compound & symmetry & system & measured & functional & remark & bulk modulus [GPa] \\
\hline
Pt$_6$CrV & P4/mmm & - & - & SevenNet-l3i5 (machine-learned potential) & - & 219 \\
LaGe$_2$BiO$_6$ & R$\bar{3}$m & - & - & PET-OMat-S (machine-learned potential) & - & 62 \\
Au$_7$Ni & I4/mmm & - & - & SevenNet-0 (machine-learned potential) & doubtful & 131 \\
calcium nickel nitride (CaNiN) & P4$_2$/mmc & - & - & DFT (PBEsol) & - & 118 \\
W$_5$V$_4$Ta & P4/mmm & - & - & PET-MAD-S 1.6 (machine-learned potential) & - & 207 \\
CaBa$_2$Se$_2$F$_2$ & P$\bar{4}$m2 & - & - & DFT (PBEsol) & - & 45 \\
Nb$_5$Se$_4$ & I4/m & - & - & SevenNet-l3i5 (machine-learned potential) & - & 92 \\
LiNiMg$_2$ & Fm$\bar{3}$m & - & - & r2SCAN meta-GGA & - & 57 \\
Mn$_2$Sb$_3$ & R$\bar{3}$c & - & - & PET-OMat-S (machine-learned potential) & - & 51 \\
LiAgSc2Se4 & I-4 & - & - & MACE-MPA-0 (machine-learned potential) & - & 33 \\
AgTi & P4/mmm & - & - & rev-vdW-DF2 & - & 120 \\
Ga$_2$In$_2$PSb$_3$ & P3m1 & on the lattice of In2Ga2AsSb3 & - & r2SCAN meta-GGA & - & 45 \\
Ti4CrMoPt2 & P4/mmm & on the lattice of Ti4CrMoCo2 & - & r2SCAN meta-GGA & doubtful: the cells may be in different spin or electronic states, so their differences needn't come from the stated change & 240 \\
magnesium monoxide (MgO) & Pm$\bar{3}$m & at 16 GPa & MgO (Fm-3m) at ambient pressure: bulk modulus = 167 GPa (300 K) & AFQMC & - & 217 \\
Cu$_4$Y$_2$Sb$_5$ & I4/mmm & - & - & DFT (PBEsol) & - & 82 \\
Pt$_3$Fe$_8$Ni & P2/m & - & - & PET-OMat-S (machine-learned potential) & - & 137 \\